Simulation summary

| Formula | Case | Method | Remark | Conduction band minimum below the vacuum level [eV] |
|---|---|---|---|---|
| vanadium(III) oxychloride | two-dimensional crystal, biaxial in-plane strain ε = +1.2% | HSE06 | doubtful: this k-mesh is coarse for a metal | 4.78 |
| Sn₂SeTe | two-dimensional crystal, biaxial in-plane strain ε = -2.4% | HSE12 | - | 3.40 |
| WMoS₄ | two-dimensional crystal | HSE06 | - | 4.05 |
| MoSeTe | two-dimensional crystal | HSE06@PBE | doubtful | 3.18 |
| SnInBiTe₄ | two-dimensional crystal | TASK | doubtful | 4.59 |
| indium monoselenide | two-dimensional crystal | HSE06@PBE | - | 4.18 |
| PbI2 | sheet, -1% biaxial strain in its plane | LDA | - | 3.81 |
| Mo₂S₂SeTe | two-dimensional crystal, biaxial in-plane strain ε = +1.6% | HSE12s | doubtful | 4.55 |
| ScGeBiTe₄ | two-dimensional crystal, biaxial in-plane strain ε = +1% | mTASK | doubtful | 4.81 |
| antimony trisulfide | two-dimensional crystal, uniaxial strain ε_xx = +0.8%, x ∥ shortest lattice vector | r²SCAN | - | 4.15 |
| cadmium bromide | two-dimensional crystal, in-plane uniaxial ε = +2%, ⊥ shortest lattice translation | PBEsol | - | 3.90 |
| Sn2GeSe6 | sheet, +1% biaxial strain in its plane | r2SCAN+SOC | - | 5.53 |
| indium(III) chloride | two-dimensional crystal, cell parameters taken from InBr₃ | HSE06 | - | 4.42 |
| InSiTe₃ | two-dimensional crystal, biaxial in-plane strain ε = -1.5% | PBEsol | - | 4.28 |